[DFT (r2SCAN)] rhombohedral BTO (11-20) surface (R3m, No. 160), terminated by half a plane of O over BaTiO: offset of occupied surface levels above the VB edge = 0.25 eV, depth of empty surface states below the conduction band minimum = 0.22 eV, isotropic surface stress f (tensile positive) = 0.4 N/m
[r2SCAN with HSE06 band edges] ceria (cerium dioxide), molybdenum interstitial (remark: further charges may be stable): ZPL of the conduction-band-to-defect transition (initial charge state +3) = 1.77 eV, Franck-Condon shift d_FC for capture of an electron by a center of charge +3 = 0.28 eV, average phonon energy for electron capture in charge state +3 = 47 meV, lower bound to the Huang-Rhys S factor for electron capture at a centre in charge state +3 = 6.1, classical NMP barrier (e⁻ capture, initial charge state +3) = 1.93 eV, PL peak position for radiative electron capture by the +3 charge state = 1.48 eV